Simulation summary

monoclinic ZrO2 (P21/c, #14), point defect In_Zr, charge 0, spin 1/2, about C1 symmetry, nucleus: In with 6 O at 2.10 to 2.36 Å, part of the defect, 2.5 Å from the atom with the most spin / r2SCAN on HSE06 geometries (remark: a lower, rearranged state exists; the isotropic part lacks core polarization) / isotropic hyperfine coupling constant a_iso for ¹¹⁵In: -122 MHz / anisotropic ¹¹⁵In hyperfine interaction constant b (A∥ = a + 2b): 2.07 MHz
bixbyite In2O3 (Ia-3, #206), (V_In + Zr_In) complex, charge -1, spin 1/2, on the In site with 6 O at a mean 2.18 Å and the In site with 6 O at a mean 2.19 Å, about C1 symmetry, nucleus: In with 6 O at 2.12 to 2.22 Å, 2.16 Å from the atom with the most spin / HSE06 (remark: this charge is never the stable one; the isotropic part lacks core polarization) / isotropic hyperfine coupling constant a_iso for ¹¹⁵In: -120 MHz / anisotropic ¹¹⁵In hyperfine interaction constant b (A∥ = a + 2b): -2.09 MHz
InGaZnO4 (P2/m, #10), (V_In + W_In) complex, Ga and Zn ordered in rows, charge -1, spin 1/2, on the In site with 6 O at a mean 2.19 Å and the In site with 6 O at a mean 2.19 Å, about C1 symmetry, nucleus: In with 6 O at 2.09 to 2.25 Å, 3.27 Å from the atom with the most spin / HSE06 (remark: sensitive to the k-mesh; the isotropic part lacks core polarization) / isotropic hyperfine coupling constant a_iso for ¹¹⁵In: 541 MHz / anisotropic ¹¹⁵In hyperfine interaction constant b (A∥ = a + 2b): 7.62 MHz
beta-Ga2O3, (In_Ga + Be_Ga) complex, charge +1, spin 1, on the Ga site with 4 O at a mean 1.84 Å and the Ga site with 6 O at a mean 2.00 Å, about C1 symmetry, nucleus: In with 6 O at 2.06 to 2.26 Å, part of the defect, 2.26 Å from the atom with the most spin / PBEsol on HSE06 geometries (remark: the isotropic part lacks core polarization) / isotropic hyperfine coupling constant a_iso for ¹¹⁵In: -47.4 MHz / anisotropic ¹¹⁵In hyperfine interaction constant b (A∥ = a + 2b): 0.51 MHz
monoclinic HfO2, (S_O + In_Hf) complex, charge 0, spin 1/2, on the O site with 3 Hf at a mean 2.08 Å, about C1 symmetry, nucleus: In with 5 O at 2.07 to 2.38 Å and 1 S at 2.36 Å, part of the defect, 2.36 Å from the atom with the most spin / r2SCAN on HSE06 geometries (remark: this charge is never the stable one; the isotropic part lacks core polarization) / isotropic hyperfine coupling constant a_iso for ¹¹⁵In: 60.2 MHz / anisotropic ¹¹⁵In hyperfine interaction constant b (A∥ = a + 2b): 9.37 MHz